With transition-state theory on rev-vdW-DF2//r2SCAN+rVV10, we obtain for the reaction Mo(NMe2)3* + H2 → MoH(NMe2)2* + HNMe2 on amorphous Al2O3 with 7.2 OH per nm², carrying the product of O-H* + Mo(NMe2)4 → O-Mo(NMe2)3* + HNMe2 (1.11 nm² cell, gas at 10 Pa) (remark: not checked against measurements; one patch of a glass that a learned potential made; the path was followed in a higher electronic state; the precursor's own reaction is doubtful; the slab has a lower form) a Arrhenius activation energy of desorption of the gaseous product (250 °C) of 1.27 eV and a log10 of the rate constant of desorption of the gaseous product in s⁻¹ (250 °C) of 6.2.
Calculations on the reaction Ru(C6H6)(chd·H)* + H2 → Ru(chd·H)(H2)* + C6H6 (with further changes of bonds) on methylated amorphous SiO2 (a model of SiOCH), with 2.8 Si-CH3 and 1.4 OH per nm², carrying the product of O-H* + Ru(C6H6)(chd) → O-Ru(C6H6)(chd·H)* (A = 1.45 nm², P = 10 Pa) with transition-state theory on r2SCAN+rVV10 (remark: not checked against measurements; one patch of a glass that a learned potential made; other bonds change too; the slab may have a lower form) yield a Arrhenius activation energy of desorption of the gaseous product (250 °C) of 0.43 eV, a log10 of the prefactor of desorption of the gaseous product in s⁻¹ (250 °C) of 15.8 and a log10 of the rate constant of desorption of the gaseous product in s⁻¹ (250 °C) of 11.7.
With transition-state theory on r2SCAN+rVV10, we obtain for the reaction O-H* + Ru(EtCp)2 → O-Ru(EtCp)* + EtCpH (Ru(EtCp)2 = bis(ethylcyclopentadienyl)ruthenium) at a full inhibitor layer of acetic acid (bound by AcOH + OH* → C2H3O2* + H2O; 4.1 per nm²), less one molecule per cell, on OH-terminated amorphous TiO2 (4.1 OH nm⁻²) (A = 1.46 nm², P = 10 Pa) (remark: not checked against measurements; one patch of a glass that a learned potential made; the separated products may be too high; with estimated vibrations) a Arrhenius activation energy of desorption of the gaseous product (250 °C) of 1.83 eV, a log10 of the prefactor of desorption of the gaseous product in s⁻¹ (250 °C) of 18.3 and a log10 of the rate constant of desorption of the gaseous product in s⁻¹ (250 °C) of 0.6.
With transition-state theory on ωB97M-V//r2SCAN+rVV10, we obtain for the reaction O-H* + WF6 → O-WF5* + HF on amorphous HfO2 with 6.7 OH per nm² (1.19 nm² cell, gas at 10 Pa) (remark: not checked against measurements; one patch of a glass that a learned potential made) a Arrhenius activation energy of desorption of the gaseous product (250 °C) of 0.58 eV and a log10 of the rate constant of desorption of the gaseous product in s⁻¹ (250 °C) of 10.6.